Computed values

germanium (100)-(2×1) surface whose dimers each carry one OH and one H, with OH always on the same side of the row, etch step (*Ge)2(*GeH)Ge(OH) + HF(g) + H2O(g) → (*Ge)2GeF(OH) + *GeH2 + H2O(g) (HF breaking the Ge-Ge dimer bond, with H2O as the proton's relay), Ge with initial-state bonds to O at 1.80 Å and to Ge at 2.44, 2.45 and 2.51 Å, 2.51 Å bond cleaving, in a 1.28 nm² cell
functional: r²SCAN+rVV10
remark: this method missed its lab check on barriers; a higher saddle may lie on the way
reaction barrier measured from the adsorbed initial state: 2.10 eV
energy of the transition state with respect to the infinitely separated reactants: 0.48 eV
activation energy of the reverse reaction starting from the adsorbed products: 1.67 eV